Computed values

| Compound | Symmetry | Method | Formation energy [eV per atom] |
|---|---|---|---|
| KCu2SiS4 | Pbcm | r²SCAN | -0.7 |
| Ra2ScPaO6 | Fm-3m | r²SCAN | -3.6 |
| CoNi2Zn | P4/mmm | r²SCAN | -0.1 |
| Cs2HgSnS4 | Pbca | r²SCAN+rVV10 | -0.9 |
| Ge2TeSe | P2/m | r²SCAN | -0.1 |
| Ti3N4 | P63/m | r²SCAN | -1.5 |
| Zn15Co16SiO48 | P1 | HSE | -1.2 |
| Pd8AlSi3 | Pm-3m | r²SCAN | -0.7 |